First-principles data

At the r2SCAN level, Zn8Rh3Ca3 in Immm, #71 shows an average QTAIM atomic volume of Ca of 13.6 Å3, an average QTAIM atomic volume of Rh of 21.0 Å3 and an average QTAIM atomic volume of Zn of 18.4 Å3. At the r2SCAN level, AlAg2BaS4 in I222, #23 shows a mean atoms-in-molecules (AIM) charge on Ag of 0.45 e, a mean atoms-in-molecules (AIM) charge on Ba of 1.51 e, a mean atoms-in-molecules (AIM) charge on Al of 2.34 e and a mean atoms-in-molecules (AIM) charge on S of -1.19 e.